Q: What does DD-PBE0 on HSE06 geometries give for Mg on In's site next to a vacancy of In in bixbyite In2O3 [Ia-3] (charge 0, spin 1, on the In site with 6 O at a mean 2.18 Å and the In site with 6 O at a mean 2.19 Å, about C1 symmetry, nucleus: In with 5 O at 2.08 to 2.18 Å, 3.62 Å from the atom with the most spin) (remark: the isotropic part lacks core polarization)?
A: The isotropic part of the ¹¹⁵In hyperfine interaction is -8.27 MHz and the axial hyperfine parameter b for indium-115 (with A∥ = a + 2b) is 0.78 MHz.

Task: estimate the r2SCAN on HSE06 geometries result for a vacancy of In in InGaZnO4 [P2/m] (Ga and Zn ordered in rows, charge -2, spin 1/2, on the In site with 6 O at a mean 2.19 Å, about Cs symmetry, nucleus: In with 6 O at 2.09 to 2.26 Å, 2.23 Å from the atom with the most spin, mean of 2 alike) (remark: the isotropic part lacks core polarization).
Answer: isotropic part of the ¹¹⁵In hyperfine interaction -78.9 MHz and axial hyperfine parameter b for indium-115 (with A∥ = a + 2b) -2.38 MHz